First-principles data

a-HfO$_{2}$ slab with 6.7 surface OH per nm², reaction O-[C3H9Si]* + HfCp2Cl2 → O-Hf(C5H5)2Cl* + [C3H9Si]Cl (HfCp2Cl2 = dichlorobis(cyclopentadienyl)hafnium) at a full inhibitor layer of (dimethylamino)trimethylsilane (bound by SiMe3(NMe2) + H* → SiC3H9* + C2H7N; 2.5 per nm²), less one molecule per cell,, 1.19 nm² cell, gas at 10 Pa / transition-state theory on HSE06-D3(BJ)//r2SCAN+rVV10 (remark: not checked against measurements; one patch of a glass that a learned potential made; with estimated vibrations) / log k (base 10, k in s⁻¹) for the surface reaction from the adsorbed state at 250 °C -15.3
a-Al$_{2}$O$_{3}$ slab with 7.2 surface OH per nm², reaction HCOOH → O2CH* + H* (by O-H scission), 1.11 nm² cell, gas at 10 Pa / transition-state theory on HSE06-D3(BJ)//r2SCAN+rVV10 (remark: r2SCAN+rVV10 missed its lab check on sticking probabilities; includes a surface proton's move; one patch of a glass that a learned potential made; the slab has a lower form; with estimated vibrations) / log k (base 10, k in s⁻¹) for the surface reaction from the adsorbed state at 250 °C 9.9
a-Si$_{3}$N$_{4}$ surface bearing 4.3 NH$_{2}$ groups and 4.3 NH groups per nm², reaction N-[C4H8O]* + Hf(MeCp)2Me(OMe) → N-Hf(MeCp)2(OMe)* + [C4H8O]Me* (Hf(MeCp)2Me(OMe) = methoxo(methyl)bis(methylcyclopentadienyl)hafnium) at a full inhibitor layer of butanal (bound by butanal → C4H8O*; 0.9 per nm²), 1.16 nm² cell, gas at 10 Pa / transition-state theory on ωB97M-V//r2SCAN+rVV10 (remark: not checked against measurements; a structure isn't fully relaxed; from a constrained structure, not a true saddle; its edge-sharing tetrahedra may be unusually reactive; one patch of a glass that a learned potential made; the slab has a lower form; with estimated vibrations) / log k (base 10, k in s⁻¹) for the surface reaction from the adsorbed state at 250 °C -35.4
a-SiO$_{2}$ slab with 4.1 surface OH per nm², reaction tBuCOOH → O2CtBu* + H* (by O-H scission, opening one of the surface's Si-O bonds; tBuCOOH = pivalic acid), 1.45 nm² cell, gas at 10 Pa / transition-state theory on ωB97M-V//r2SCAN+rVV10 (remark: r2SCAN+rVV10 missed its lab check on sticking probabilities; one patch of a glass that a learned potential made; the slab has a lower form; with estimated vibrations) / log k (base 10, k in s⁻¹) for the surface reaction from the adsorbed state at 250 °C 1.1
hydroxylated monoclinic ZrO$_{2}$($\bar{1}$11) with 4.5 bridging OH nm⁻², reaction O-H* + Ru(tmm)(CO)3 → O-Ru(CO)3(tmm·H)* (Ru(tmm)(CO)3 = tricarbonyl(trimethylenemethane)ruthenium) at a full inhibitor layer of butylphosphonic acid (bound by BuPO3H2 + OH* → PC4H10O3* + H2O; 4.5 per nm²), less one molecule per cell,, 1.33 nm² cell, gas at 10 Pa / transition-state theory on optB88-vdW//r2SCAN+rVV10 (remark: not checked against measurements; a higher saddle may lie on the way; from a constrained structure, not a true saddle; the reference layer relaxed to a lower form; the true top may be higher; with estimated vibrations) / log k (base 10, k in s⁻¹) for the surface reaction from the adsorbed state at 250 °C -17.6
W(110) (clean surface), reaction MoOF4 → MoF4* + O* at a full inhibitor layer of acetylacetone (enol) (bound by Hacac → C5H7O2* + ½ H2; 2.7 per nm²), 1.48 nm² cell, gas at 10 Pa / transition-state theory on rev-vdW-DF2//r2SCAN+rVV10 (remark: not checked against measurements; from a constrained structure, not a true saddle; the adsorbed precursor is ionized, so this holds only at about one per cell; with estimated vibrations) / log k (base 10, k in s⁻¹) for the surface reaction from the adsorbed state at 400 °C -2.0
Ru(0001) (clean surface), reaction HfCp(NMe2)3 → C11H22HfN3* + H* (by C-H scission; HfCp(NMe2)3 = (cyclopentadienyl)tris(dimethylamido)hafnium) at a full inhibitor layer of butylphosphonic acid (bound by BuPO3H2 → PC4H10O3* + ½ H2; 5.7 per nm²), 1.57 nm² cell, gas at 10 Pa / transition-state theory on optB88-vdW//r2SCAN+rVV10 (remark: not checked against measurements; a surface atom is drawn up, over an unknown barrier; from a constrained structure, not a true saddle; the reference layer relaxed to a lower form; with estimated vibrations) / log k (base 10, k in s⁻¹) for the surface reaction from the adsorbed state at 250 °C -71.1
Cu(111) (clean surface), reaction Hf(NEtMe)4 → Hf(NEtMe)3* + NEtMe* (Hf(NEtMe)4 = tetrakis(ethylmethylamido)hafnium) at a full inhibitor layer of butylphosphonic acid (bound by BuPO3H2 → PC4H10O3* + ½ H2; 5.4 per nm²), 1.48 nm² cell, gas at 10 Pa / transition-state theory on rev-vdW-DF2//r2SCAN+rVV10 (remark: not checked against measurements; a surface atom is drawn up, over an unknown barrier; from a constrained structure, not a true saddle; its electronic state is in doubt; with estimated vibrations) / log k (base 10, k in s⁻¹) for the surface reaction from the adsorbed state at 250 °C -24.0
clean TiN(100), reaction benzaldehyde → C7H5O* + H* (by C-H scission, with the H going to the surface's N), 1.16 nm² cell, gas at 10 Pa / transition-state theory on optB88-vdW//r2SCAN+rVV10 (remark: r2SCAN+rVV10 missed its lab check on sticking probabilities; with estimated vibrations) / log k (base 10, k in s⁻¹) for the surface reaction from the adsorbed state at 250 °C -5.8
a-Ta$_{2}$O$_{5}$ slab with 4.7 surface OH per nm², reaction [C4H9O3P]H* + Hf(NMe2)4 → [C4H9O3P]Hf(NMe2)3* + HNMe2 (Hf(NMe2)4 = tetrakis(dimethylamido)hafnium) at a full inhibitor layer of butylphosphonic acid (bound by BuPO3H2 + OH* → PC4H10O3* + H2O; 4.7 per nm²), less one molecule per cell,, 1.27 nm² cell, gas at 10 Pa / transition-state theory on rev-vdW-DF2//r2SCAN+rVV10 (remark: not checked against measurements; one patch of a glass that a learned potential made; the reference layer relaxed to a lower form; the slab has a lower form; with estimated vibrations) / log k (base 10, k in s⁻¹) for the surface reaction from the adsorbed state at 250 °C 11.1 / log10 k$_{r}$ (reverse reaction, k$_{r}$ in s⁻¹) at 250 °C 5.4 / log10 of the reactive sticking coefficient at 250 °C -2.1